DFT results

In2BSb3 (P-3m1) was studied in DFT (PBE), where its DOS near EF (about ±0.2 eV) equals 0.443 states/eV per atom. LiAsNF (R3m) was studied in DFT-LDA, where its calculated band gap equals 1.4 eV. Ba2In2O5 (Ima2) was studied in DFT (PBEsol), where its me* equals 0.25 mₑ. Within RPBE, ordered Ba0.5Sr0.5NbO3 (P4/mmm) (using the BaSrRu2O6 cell parameters) is found to have a calculated band gap of 0.0 eV.